DFT results

1. organosilica glass (SiCOH) with Si:CH3 = 3:1 (model composition Si30C10O55H30), reaction Si-O + HCl → Si-Cl + H-O of one molecule with one Si-O bond, one typical bond, r = 1.63 Å, θ(Si–O–Si) = 144°, nearest neighbors of attacked Si: 3 O and 1 C, of leaving O: 2 Si: r²SCAN on r²SCAN+rVV10 geometries (remark: the same calculation in r2SCAN+rVV10 missed its lab check on reaction energies; the glass is a bond-switching model) reaction energy (from the free gas and the empty glass, negative if favourable) 1.35 eV
2. dissociation of adsorbed CH3CCHC(CH3)O into adsorbed CH3CCHC(CH2)O and H on the Co/Si-terminated CoSi(100) surface: r²SCAN+rVV10//rev-vdW-DF2 (remark: not checked against measurements; the slab's lower magnetic state isn't used) reaction energy (each species adsorbed separately) 0.33 eV
3. otherwise clean Si(001)-2×1 with rebonded SB steps, reaction CH3* + H* → CH4(g) (recombinative desorption) at the two atoms of the upper terrace's last dimer (Si-CH3 and Ge-H), 4.73 nm² cell: RPBE//r²SCAN+rVV10 (remark: not checked against measurements; a structure isn't fully relaxed; other bonds change too; the steps were kept buckled, though a level form with spins is lower in some methods) reaction energy (to the separated products) 0.75 eV
4. HCOO(ads) → CO2(ads) + H(ads) on the Ru(0001) surface: RPBE//rev-vdW-DF2 (remark: not checked against measurements) reaction energy (each species adsorbed separately) 0.35 eV
5. reaction Rh(Me-amd)* + O* → Rh* + CH3NC(CH3)(O)NCH3* on Rh(111), Me-amd: N,N'-dimethylacetamidinate: optB88-vdW//rev-vdW-DF2 (remark: this method puts whole depositions too far uphill) reaction energy (each species adsorbed separately) 1.09 eV
6. the reaction MoOCl3* + B* → MoOCl2* + BCl* on Mo(110): RPBE//rev-vdW-DF2 (remark: this method puts whole depositions too far uphill) reaction energy (each species adsorbed separately) -0.13 eV
7. Si(100)-(2×1):H with one H per dimer atom, reaction SiH2I2 → SiH2I* + I* (opening one of the surface's Si-Si bonds), supercell area of 1.18 nm²: r²SCAN+rVV10 (remark: not checked against measurements) reaction energy (from the separated reactants to the adsorbed products) -0.30 eV
8. dissociation of adsorbed PH2 into PH* and H* on Si-terminated Mo3Si(110): r²SCAN+rVV10//rev-vdW-DF2 (remark: not checked against measurements) reaction energy (each species adsorbed separately) -0.39 eV